formula & symmetry & case & theory & ionisation energy [eV] \\
\hline
Ca2GeN2(0 0 1) surface & #135 & - & r²SCAN & 3.26 \\
Ba2BeP2(0 1 0) surface & #72 & - & r²SCAN & 2.31 \\
double perovskite MgO6Sr2Te(1 1 2) surface & #87 & - & r2SCAN+U+rVV10 & 6.22 \\
trigonal As2Mg3(10-11) surface & - & - & r2SCAN+rVV10 & 3.98 \\
CrCu2S4(0 0 1) surface & #111 & without spin polarization & r2SCAN+rVV10 & 5.59 \\
Bi4MgO8(0 0 1) surface & #2 & - & r²SCAN & 4.80 \\
BaLa2Ta2N6 & I4/mmm & (001) surface & r²SCAN & 1.04 \\
FeNbO4(0 0 1) surface & #12 & - & r²SCAN & 6.41 \\
O8Ta2Zn3(1 1 0) surface & #15 & - & r²SCAN & 7.50 \\
Ge3Mg2O8(1 0 0) surface & #212 & - & r²SCAN & 6.78 \\
AlIn2N3(1 0 0) surface & #36 & - & r2SCAN+rVV10 & 5.35 \\
Sr2Bi2O5 & P21/m & (100) surface & r²SCAN & 5.20 \\
H6MnNaSr(1 1 0) surface & #216 & - & r²SCAN & 3.28 \\
S3SbSc(0 0 1) surface & #11 & - & r2SCAN+rVV10 & 5.78 \\
Na2HfTe3 & C2/m & (10-1) surface & r2SCAN+rVV10 & 5.09 \\
KMgP & P4/nmm & (001) surface & r²SCAN & 2.00 \\